{"compound": "Ti(OEt)4 adsorbed on bare Cu(111)", "system": "coverage 0.67 per nm², intact", "method": "rev-vdW-DF2", "shortest bond from adsorbate O to surface Cu [Å]": 2.26}